Simulation summary

[PBEsol+SOC] Co2P2Ti(11-20) surface (space group P-3m1), 3.6 Å film (remark: doubtful): WF = 4.8 eV
[MACE-MPA-0 (machine-learned potential)] B4Ni5Pd3 (space group Cm): B_0 = 186 GPa